NiCuC4N4, 2D slab by HSE06 hybrid DFT (remark: doubtful: the run may have ended in a false, metastable or unconverged electronic or spin state) => ionization energy 6.18 eV
MoTlOI4 (C2), 2D slab, 2-layer-thick film by rVV10 (remark: not the ground state) => ionization energy 5.52 eV